Simulation summary

With PET-MAD-S 1.6 (machine-learned potential), we obtain for Sn4Cd4SeSTe6 [P-1] (remark: without LO-TO splitting) an ω_max(Γ) of 145 cm⁻¹. With r2SCAN+D3(BJ), we obtain for GeH3Cl [Cmc21] (-1% biaxial strain in the (001) plane) a cell volume per atom of 15.7 A^3/atom. Calculations on TiCrMn2Rh12 [I4/mmm] with PET-OMat-S (machine-learned potential) (remark: without LO-TO splitting) yield an ω_max(Γ) of 247 cm⁻¹. Calculations on O6PbSnTi2 [#38] (-1.5% strain along [100], no Poisson relaxation) with HSE06 (remark: doubtful) yield a CBM effective mass of 1.25 m0.